Computed values

C substituted for one Ta atom 0.9 Å beneath the N-terminated (10-11) surface of ε-TaN, optimized geometry has C off its nominal site | r2SCAN+rVV10 on rescaled rev-vdW-DF2 geometries (remark: the same calculation in rev-vdW-DF2 missed its lab check on pure metals; a host atom moved far off its site) | substitution energy (C taken from gaseous CH4 minus 2 H2, Ta returned to solid Ta) 4.55 eV | segregation energy (from the like site 3.3 Å deep, negative if this site is favored) -2.54 eV
aqueous-phase rupture of the Si–O linkage by the OH⁻ ion in aluminum silicate modeled as the cluster Si(OH)3-OAl(OH)2(H2O), 1 M etchant, 3 more waters treated explicitly, associative channel | r2SCAN-D4/SMD//B3LYP-D4 (remark: this method missed its lab check; the change with temperature is unreliable; the metal has fewer neighbors than in many solids, so may react far more easily than its film; the metal may hold too few waters; forms with a further bridge, which can be much lower, were left out) | log10 of the Eyring rate per bond in s⁻¹ (80 °C, 1 mol/L of etchant) -3.3
MgO (Fm-3m), Er on Mg's site, charge +1 | r²SCAN | displacement of Er from the lattice site 0.00 Å
the gas-phase protolysis MoCl5 + (CH3)2NNH2 → Mo(CH3N(CH3)NH)Cl4 + HCl | transition-state theory with Eckart tunneling on r2SCAN-D4//ωB97X-D3(BJ) (remark: the same calculation in ωB97M-V missed its lab check on rates; overstated, as the saddle lies below the reactants) | log10 of the rate constant in cm³ molecule⁻¹ s⁻¹ (100 °C, high-pressure limit) -9.6 | log10 of the rate constant in cm³ molecule⁻¹ s⁻¹ (200 °C, high-pressure limit) -10.5 | log10 of the rate constant in cm³ molecule⁻¹ s⁻¹ (300 °C, high-pressure limit) -11.4 | log10 of the rate constant in cm³ molecule⁻¹ s⁻¹ (400 °C, high-pressure limit) -12.0
gaseous GeMe3(dmae), name: (2-dimethylaminoethoxy)trimethylgermane | PBE0-D3(BJ)//ωB97X-D3(BJ) (remark: not checked against measurements) | vertical ionization energy 7.99 eV | adiabatic ionization energy 7.00 eV
aqueous reaction H15FSi10 (SMILES F[SiH]1[SiH]2[SiH2][SiH]3[SiH2][SiH]([SiH2]2)[SiH2][SiH]1[SiH2]3) + H2O2 → H15FOSi10 (SMILES F[SiH]1O[SiH]2[SiH2][SiH]3[SiH2][SiH]([SiH2]2)[SiH2][SiH]1[SiH2]3) + H2O, undissociated solutes at 1 mol L⁻¹ in pure water, no explicit solvent molecules | r2SCAN-D4/SMD//B3LYP-D4 (remark: checked against only a few measurements) | Gibbs energy of reaction at 25 °C -489.6 kJ/mol
gaseous WF5(OH), name: pentafluoro(hydroxo)tungsten | PBE0-D3(BJ)//ωB97X-D3(BJ) (remark: not checked against measurements) | vertical ionization energy 13.56 eV | adiabatic ionization energy 11.83 eV | vertical electron affinity 2.00 eV | adiabatic electron affinity 2.60 eV | anion vertical detachment energy 3.32 eV
zinc blende BN, Be_B, N_defect = 1e20 cm^-3, charge state -1, free-carrier scattering omitted | PBEsol (partly with r2SCAN force constants) + T-matrix and Boltzmann transport (remark: the same calculation in r2SCAN missed its lab check on dopants that give free carriers; the defect's scattering is probably a little low) | mean phonon-defect scattering rate (3 THz) 0.014 ns⁻¹ | mean phonon-defect scattering rate (4 THz) 0.047 ns⁻¹ | mean phonon-defect scattering rate (6 THz) 0.25 ns⁻¹ | mean phonon-defect scattering rate (8 THz) 0.89 ns⁻¹ | mean phonon-defect scattering rate (12 THz) 6.9 ns⁻¹ | mean phonon-defect scattering rate (16 THz) 29 ns⁻¹
O2 adsorbed on W(110) | RPBE//rev-vdW-DF2 (remark: the same calculation in rev-vdW-DF2 missed its lab check on binding energies; some starts fell apart, so it may be short-lived) | harmonic free energy of adsorption at 10 Pa (200 °C) -0.02 eV | harmonic free energy of adsorption at 10 Pa (300 °C) 0.21 eV | harmonic free energy of adsorption at 10 Pa (400 °C) 0.43 eV
amorphous oxide with a metal composition of In:Ga:Zn = 2:1:1, O atom (bonded to 3 In and 1 Ga; 2.91 Å from the defect) at interstitial H (charge -1; as a hydroxyl; nearest metals Ga at 2.4 Å, Ga at 2.7 Å, In at 2.7 Å, Ga at 2.8 Å and Ga at 3.1 Å) | LAK on r2SCAN geometries (remark: such values missed their lab check; a learned potential made the glass; the structure isn't a minimum in HSE06; it may ionize in a larger cell; metals trap two of the electrons, and in HSE06 such forms are almost never as stable as charge +1) | quadrupole coupling C_Q of ¹⁷O 2.38 MHz
AlCl3 adsorbed on the clean m-WO3(001) surface, adsorbed as the whole molecule, 0.92 per square nanometre | r2SCAN+rVV10 | shortest bond from adsorbate Cl to surface W 2.87 Å | shortest bond from adsorbate Al to surface O 1.78 Å | largest change in Al-Cl bond length on adsorption 0.125 Å
reduced-density amorphous InGaZnO4 (ρ = 4.75 g cm⁻³), O atom (bonded to 1 In and 3 Zn; 3.03 Å from the defect) at an O vacancy holding one H (charge -1; as H on metal; the missing O was bonded to 3 In; nearest metals In at 1.6 Å, In at 1.9 Å, In at 2.1 Å, Zn at 3.0 Å and Zn at 3.3 Å) | LAK on r2SCAN geometries (remark: such values missed their lab check; a learned potential made the glass; it may ionize in a larger cell; metals trap two of the electrons, and in HSE06 such forms are almost never as stable as charge +1; the sign means little, as η is near 1) | quadrupole coupling C_Q of ¹⁷O -1.12 MHz